{"formula": "glassy As0.42Te0.23Se0.35", "xc": "r²SCAN", "remark": "a learned potential made the glass", "zero-frequency dielectric constant": 15.994}
{"formula": "glassy Hf0.51Zr0.29Al0.2O1.9", "xc": "r²SCAN", "remark": "a learned potential made the glass", "zero-frequency dielectric constant": 19.860}
{"formula": "glassy SiBaAlOxNy (Si:Ba:Al = 73:17:10, O:N = 37:63)", "xc": "r²SCAN", "remark": "a learned potential made the glass", "zero-frequency dielectric constant": 9.510}
{"formula": "glassy In0.75Si0.13Sn0.12O1.625", "xc": "r²SCAN", "remark": "a learned potential made the glass", "zero-frequency dielectric constant": 14.516}
{"formula": "amorphous Si61Sr21Ge18 oxide", "xc": "r²SCAN", "remark": "a learned potential made the glass", "zero-frequency dielectric constant": 6.335}
{"formula": "glassy Zr0.56Zn0.35Al0.09O1.605", "xc": "r²SCAN", "remark": "a learned potential made the glass", "zero-frequency dielectric constant": 21.730}
{"formula": "glassy Sn0.6Ga0.31W0.09O1.935", "xc": "r²SCAN", "remark": "a learned potential made the glass", "zero-frequency dielectric constant": 13.838}
{"formula": "glassy Al0.59P0.23Si0.18O1.82", "xc": "r²SCAN", "remark": "a learned potential made the glass", "zero-frequency dielectric constant": 6.083}
{"formula": "glassy Si-H (33 at.% H, balance Si, mass density 2.182 g cm⁻³)", "xc": "r²SCAN", "remark": "a learned potential made the glass", "zero-frequency dielectric constant": 13.842}
{"formula": "glassy Si0.79Al0.16B0.05O1.895", "xc": "r²SCAN", "remark": "a learned potential made the glass", "zero-frequency dielectric constant": 4.267}
{"formula": "glassy Ge0.49Se0.39S0.12", "xc": "r²SCAN", "remark": "a learned potential made the glass", "zero-frequency dielectric constant": 18.418}
{"formula": "glassy Zn0.67Ga0.33O1.165", "xc": "r²SCAN", "remark": "a learned potential made the glass", "zero-frequency dielectric constant": 12.270}
{"formula": "glassy In0.4Zn0.29Ga0.16Mg0.15O1.28", "xc": "r²SCAN", "remark": "a learned potential made the glass", "zero-frequency dielectric constant": 14.591}
{"formula": "glassy Zr0.76Ga0.17Nb0.07O1.95", "xc": "r²SCAN", "remark": "a learned potential made the glass", "zero-frequency dielectric constant": 21.608}
{"formula": "amorphous La66Si15Hf13Ba6 oxide", "xc": "r²SCAN", "remark": "a learned potential made the glass", "zero-frequency dielectric constant": 22.685}
{"formula": "amorphous Si91Mg9 oxynitride with 60% N", "xc": "r²SCAN", "remark": "a learned potential made the glass", "zero-frequency dielectric constant": 7.376}